Calculated properties

Crystal & System & Method & Remark & Initial-state O 1s binding-energy shift (relative to its element's mean in the defect-free film) [eV] & Initial-state O 1s binding-energy shift (relative to the same atom without the defect) [eV] \\
\hline
amorphous InGaZnO$_{4}$ (a-InGaZnO$_{4}$) & O atom (bonded to 1 In and 2 Ga; 3.23 Å from the defect) at an O vacancy holding one H (charge +1; as H on metal; the missing O was bonded to 2 In and 1 Zn; nearest metals In at 2.0 Å, In at 2.2 Å, Zn at 2.6 Å, Ga at 3.4 Å and Ga at 3.6 Å) & r²SCAN & not checked against measurements; a learned potential made the glass; includes a lasting rearrangement of the glass; without the cell's charged background, about 0.2 eV higher per unit of positive charge; with the core hole its sign may differ & 0.00 & -0.13 \\
amorphous In-Zn mixed oxide with a molar In-to-Zn ratio of 2:1 & O atom (bonded to 1 In and 2 Zn; 3.26 Å from the defect) at an O vacancy (charge +2; the missing O was bonded to 1 In and 3 Zn; nearest metals Zn at 2.0 Å, Zn at 2.0 Å, Zn at 2.3 Å, In at 2.7 Å and In at 3.3 Å) & r²SCAN & not checked against measurements; a learned potential made the glass; without the cell's charged background, about 0.2 eV higher per unit of positive charge; with the core hole its sign may differ & 0.03 & 0.44 \\
amorphous In-Ga-Zn-O (In:Ga:Zn = 3:1:2) & O atom (bonded to 2 In and 2 Zn; 3.90 Å from the defect) at an O vacancy (charge +2; the missing O was bonded to 1 In and 3 Zn; nearest metals Zn at 2.2 Å, In at 2.3 Å, Zn at 2.5 Å, Zn at 2.5 Å and Zn at 3.4 Å) & r²SCAN & not checked against measurements; a learned potential made the glass; without the cell's charged background, about 0.2 eV higher per unit of positive charge; with the core hole its sign may differ & 0.20 & 0.06 \\
amorphous In-Ga-Zn-O (In:Ga:Zn = 2:1:1) & O atom (bonded to 2 In and 1 Ga; 3.96 Å from the defect) at interstitial H (charge -1; as H on metal; nearest metals Zn at 1.7 Å, In at 2.0 Å, Ga at 2.7 Å, In at 3.2 Å and In at 3.3 Å) & r²SCAN & not checked against measurements; a learned potential made the glass; usually not the lowest form at this charge; without the cell's charged background, about 0.2 eV higher per unit of positive charge; with the core hole its sign may differ & -0.53 & 0.00 \\
amorphous Ga2O3 & O atom (bonded to 3 Ga; 1.68 Å from the defect) at an O vacancy (charge +2; the missing O was bonded to 3 Ga; nearest metals Ga at 2.0 Å, Ga at 2.1 Å, Ga at 2.7 Å, Ga at 3.0 Å and Ga at 3.0 Å) & r²SCAN & not checked against measurements; a learned potential made the glass; without the cell's charged background, about 0.2 eV higher per unit of positive charge; with the core hole its sign may differ & 0.07 & 0.70 \\
amorphous In-Ga-Zn-O (In:Ga:Zn = 1:1:4) & O atom (bonded to 3 In and 1 Ga; 3.26 Å from the defect) at interstitial H (charge -1; as a hydroxyl; nearest metals Zn at 2.3 Å, In at 2.6 Å, Ga at 2.7 Å, In at 2.8 Å and Ga at 2.8 Å) & r²SCAN & not checked against measurements; a learned potential made the glass; it may ionize in a larger cell; metals trap two of the electrons, and in HSE06 such forms are almost never as stable as charge +1; without the cell's charged background, about 0.2 eV higher per unit of positive charge; with the core hole its sign may differ & 0.06 & -0.05 \\
amorphous In-Ga-Zn-O (In:Ga:Zn = 1:3:2) & O atom (bonded to 2 In, 1 Ga and 1 Zn; 3.73 Å from the defect) at interstitial H (charge +1; as a hydroxyl; nearest metals Ga at 2.5 Å, In at 2.6 Å, Zn at 2.7 Å, Ga at 2.9 Å and Ga at 3.3 Å) & r²SCAN & not checked against measurements; a learned potential made the glass; without the cell's charged background, about 0.2 eV higher per unit of positive charge; with the core hole its sign may differ & 0.63 & 0.35 \\
amorphous Ga-Zn oxide (Ga:Zn = 5:1) & O atom (bonded to 2 Ga and 2 Zn; to 2 Ga and 1 Zn without the defect; 3.34 Å from the defect) at interstitial H (charge +1; as a hydroxyl; nearest metals Zn at 2.4 Å, Ga at 2.6 Å, Ga at 2.6 Å, Zn at 2.8 Å and Zn at 2.8 Å) & r²SCAN & not checked against measurements; a learned potential made the glass; without the cell's charged background, about 0.2 eV higher per unit of positive charge; with the core hole its sign may differ & 0.16 & 0.49 \\
amorphous In-Ga-Zn-O (In:Ga:Zn = 1:3:6) & O atom (bonded to 4 Zn; 3.15 Å from the defect) at an O vacancy (charge +2; the missing O was bonded to 1 Ga and 3 Zn; nearest metals Zn at 1.9 Å, Zn at 2.4 Å, Ga at 2.8 Å, Zn at 3.0 Å and Zn at 3.1 Å) & r²SCAN & not checked against measurements; a learned potential made the glass; without the cell's charged background, about 0.2 eV higher per unit of positive charge; with the core hole its sign may differ & -0.12 & 0.19 \\
amorphous In-Ga-Zn-O (In:Ga:Zn = 5:1:6) & O atom (bonded to 1 In and 2 Zn; 3.16 Å from the defect) at interstitial H (charge -1; as a hydroxyl; nearest metals Zn at 2.5 Å, In at 2.6 Å, In at 2.6 Å, Ga at 2.7 Å and Zn at 2.9 Å) & r²SCAN & not checked against measurements; a learned potential made the glass; it may ionize in a larger cell; metals trap two of the electrons, and in HSE06 such forms are almost never as stable as charge +1; without the cell's charged background, about 0.2 eV higher per unit of positive charge; with the core hole its sign may differ & -0.67 & -0.26 \\
amorphous In-Ga oxide (In:Ga = 1:1) & O atom (bonded to 2 In and 1 Ga; 3.29 Å from the defect) at an O vacancy (charge 0; the missing O was bonded to 3 In; nearest metals In at 1.8 Å, In at 2.0 Å, In at 2.0 Å, Ga at 3.2 Å and In at 3.6 Å) & r²SCAN & not checked against measurements; a learned potential made the glass; with the core hole its sign may differ & -0.38 & 0.04 \\
amorphous In-Ga-Zn oxide (In:Ga:Zn = 4:2:3) & O atom (bonded to 3 In and 1 Zn; 3.46 Å from the defect) at an O vacancy (charge 0; the missing O was bonded to 3 In; nearest metals In at 1.6 Å, In at 2.0 Å, In at 2.2 Å, Ga at 3.0 Å and Zn at 3.2 Å) & r²SCAN & not checked against measurements; a learned potential made the glass; with the core hole its sign may differ & -0.01 & 0.15 \\